Task: estimate the DFT-HSE06 result for a Mo dopant on a Ti site (site 4 of 4) in ordered Hf0.125Ti0.875N (space group C2/m, no. 12) (1 of 21 replaced) (remark: doubtful: the cells may differ in a second way, such as a distortion that only some of them made, so their differences needn't come from the stated change).
Answer: substitution energy 2.98 eV

Task: estimate the DFT-r2SCAN result for a Te dopant on a B site in CuAl2-type BCr2 (1 of 8 replaced).
Answer: density of states within about 0.4 eV of the Fermi level 0.835 states/eV per atom

Task: estimate the DFT-HSE06 result for a neutral Ga-site vacancy in AlCaGa2Pd4 (space group R-3m, no. 166) (32 atoms/cell) (remark: doubtful).
Answer: density of states within about 0.4 eV of the Fermi level 0.332 states/eV per atom

Q: What does DFT-HSE06 give for a Rh dopant on a Co site (14-fold site) in Al5Co2Ni2Ru (space group Cm, no. 8) (1 of 6 replaced) (remark: doubtful)?
A: The substitution energy is -1.56 eV.

Q: What does DFT-HSE06 give for Bi substituting for Si (site 5 of 7) in Si11C (space group Pmm2) (1 in 44)?
A: The calculated gap between filled and empty levels is 0.000 eV.

Task: estimate the DFT-HSE06 result for CoPtZr4 (space group I422, no. 97).
Answer: density of states within about 0.2 eV of the Fermi level 0.962 states/eV per atom

Task: estimate the DFT-PBEsol result for CeGe2Rh2(100) surface (space group I4/mmm, no. 139) (thickness t = 8.2 Å) (remark: doubtful).
Answer: spin polarisation near the Fermi level 59.35 %

Task: estimate the DFT-r2SCAN result for AgSn5(010) surface (space group Cmmm, no. 65) (thickness t = 22.0 Å) (remark: doubtful).
Answer: density of states within about 0.2 eV of the Fermi level 0.424 states/eV per atom

Q: What does TM give for O2Te(010) surface (space group Fdd2, no. 43) (thickness t = 10.6 Å)?
A: The ionization potential is 5.93 eV.

Task: estimate the r2SCAN+D3(BJ) result for PS3Sb (space group Pmn2_1, no. 31).
Answer: mean distance from P to its 3 nearest neighbours 2.273 Å

Task: estimate the DFT-r2SCAN result for a P dopant on a S site in In2S2Te (space group I4_1md, no. 109) (1 of 12 replaced) (remark: doubtful: the moment doesn't fit the electron count, so bands are partly filled on this k-mesh).
Answer: net spin moment of the cell 0.556 μB and largest spin moment on one atom 0.140 μB

Task: estimate the DFT-r2SCAN result for a Si dopant on an As site (next to 1 Al and 3 Ga) in Al3As4Ga3P2 (space group Pmm2, no. 25) (12.5% Si-doped).
Answer: lattice constant a 3.944 Å, lattice constant b 11.85 Å, lattice constant c 5.641 Å, mean distance from the doped site to its 4 nearest neighbours 2.408 Å and change in volume per atom -0.037 %

Q: What does HSE12 give for Al3Pd4Ti (space group R-3m, no. 166)?
A: The calculated band gap is 0.00 eV.

Task: estimate the DFT-PBEsol result for GePtSi2Zr2(100) surface (space group Pmn2_1, no. 31) (thickness t = 8.1 Å).
Answer: work function 4.21 eV

Task: estimate the DFT (LDA) result for Ga5N2P3(100) surface (space group Imm2, no. 44) (thickness t = 7.1 Å).
Answer: ionization potential 5.58 eV

Q: What does HISS give for AsCoNi (space group P-62m, no. 189)?
A: The density of states within about 0.4 eV of the Fermi level is 0.387 states/eV per atom.

Q: What does DFT-PBEsol give for a Ga dopant on an In site (next to 6 Au and 4 Cu) in Au3CuIn2 (space group P4mm, no. 99) (1 of 8 replaced)?
A: The density of states within about 0.4 eV of the Fermi level is 0.332 states/eV per atom.

Q: What does r2SCAN+SOC give for a Sc dopant on a Nb site (site 2 of 2) in NbSe2 (space group P6_3/mmc, no. 194) (1 of 12 replaced) (remark: doubtful: it includes the strain energy of another functional's geometry)?
A: The substitution energy is -0.81 eV.

Task: estimate the M11 result for an Al dopant on a Ge site in Ba2GeP2 (space group P2_1/c, no. 14) (1 of 8 replaced).
Answer: net spin moment of the cell 1 μB and largest spin moment on one atom 0.147 μB

Q: What does r2SCAN+rVV10 give for Al3Co2 (space group R-3m, no. 166) (remark: doubtful: it includes the strain energy of another functional's geometry)?
A: The formation energy is -0.15 eV/atom.

Task: estimate the HSEsol result for Ga3La(001) surface (space group C2/m, no. 12) (thickness t = 6.9 Å).
Answer: calculated band gap 0.00 eV

Task: estimate the r2SCAN+D3(BJ) result for a Sb dopant on a Te site in OTeZr (space group P4/nmm, no. 129) (1 of 8 replaced).
Answer: lattice constant a 3.628 Å, lattice constant c 9.017 Å, mean distance from the doped site to its 12 nearest neighbours 3.435 Å and change in volume per atom -0.207 %

Task: estimate the optB88-vdW result for a neutral Ir antisite on the Y site in GaIr3Y2 (space group R-3m, no. 166) (48 atoms per supercell, pure elements as reference) (remark: doubtful: it includes the strain energy of another functional's geometry).
Answer: formation energy 2.56 eV

Q: What does DFT (LDA) give for a Br dopant on a Te site (site 3 of 6) in BiInSb2Te6 (space group Cm, no. 8) (1 of 18 replaced) (remark: doubtful: it includes the strain energy of another functional's geometry)?
A: The substitution energy is -0.79 eV.